DFT results

At the PBEsol on r2SCAN+rVV10 geometries level, an unsupported (001) thin film of I41/amd anatase TiO2 with a thickness of 4 metal-atom layers (adsorbate-free) (remark: not checked against measurements; these methods wrongly put other TiO2 phases below rutile) shows an energy relative to the bulk rutile (P42/mnm) phase of 426.0 meV per cation and an energy of the crystal that it was cut from relative to the bulk rutile (P42/mnm) phase of -63.4 meV per cation.